First-principles data

ordered Ga0.5Al0.5N(1 0 0) surface [Pca21], d_slab = 13.6 Å by HSE06@PBE -> calculated band gap 3.48 eV
InIr2Zr [I4/mmm] by r2SCAN+D3(BJ)-ATM -> formation enthalpy -0.74 eV per atom
Nb2TiSnS8 [Cm], 2D form, layer count 1 by HSE06+D3(BJ) -> work function 5.95 eV
RhCr8(1 0 1) surface [I4/mmm], d_slab = 8.1 Å by r2SCAN+rVV10 -> N(E) within ~0.2 eV of EF 1.020 states/eV per atom
AuCu4Ag2In2 [C2/m] by DFT (PBEsol) -> N(E) within ~0.4 eV of EF 0.268 states/eV per atom, Γ-point frequency of the computational cell's topmost phonon branch 186.7 1/cm
NiPdPt2Fe6 [P4mm] by DFT (PBEsol) -> a 2.673 Å, c-axis lattice parameter 17.46 Å, density ρ 11.85 g/cm^3, average distance from each atom to its closest neighbor 2.535 Å, average distance from Fe to its 12 nearest neighbors 2.592 Å
Mn2Au3 [Fmmm], neutral Mn-on-Au antisite (14-fold site), 30-atom cell by WC -> N(E) within ~0.4 eV of EF 0.537 states/eV per atom, degree of spin polarisation around EF -9.62 %, net magnetic moment of the simulation cell (spin only) 4.321 Bohr magnetons, maximum local spin moment 3.890 Bohr magnetons
ordered Hf0.5Ti0.5Br3 [P-31m], Va_Br⁰, 24-atom host supercell by r2SCAN+D3(BJ) -> N(E) within ~0.4 eV of EF 0.307 states/eV per atom, net magnetic moment of the simulation cell (spin only) 2.998 Bohr magnetons, maximum local spin moment 1.268 Bohr magnetons
Pt3Mo(1 0 0) surface [I4/mmm], d_slab = 3.9 Å by DFT (r2SCAN) -> work function 5.56 eV
zinc gallium selenide (ZnGa2Se4) [Cm] by rev-vdW-DF2 -> volume 23.7 Å^3/atom
GaAlZnSiAs4 [I-4] by DFT (PBEsol) -> K0 73 GPa
scheelite-type scandium vanadate(0 0 1) surface, d_slab = 5.3 Å by PET-MAD-S 1.6 (machine-learned potential) -> surface energy 0.61 J/m²
Ni2LiSi, thin (110)-oriented layer, ca. 10 Å thick, outermost lithium exchanged for magnesium by DFT (PBEsol) -> work function 3.87 eV
ordered PbS0.5Se0.5 [Pmn21] by MACE-MPA-0 (machine-learned potential) -> lowest zone-center optical phonon frequency (negative if imaginary) 24.97 1/cm
Al3Ga3N4P2 [P-4m2], Se_P, 1/8 substitution by BLYP+D3(BJ) (remark: doubtful: it includes the strain energy of another functional's geometry) -> substitutional energy 0.74 eV
ZrHf5N4O6 [Cm], F_O (site 2 of 6), with 8.33% fluorine by DSH -> calculated highest occupied to lowest unoccupied eigenvalue gap 0.000 eV